Calculated properties

formula; space group; case; theory; net magnetic moment [μB per atom]
CuCoFe2; Pmmm; lattice fixed to that of Fe2CoPd; PBEsol; 1.75
CoRh; R-3m; +1% axial strain in the [11-20] direction; PBE; 1.17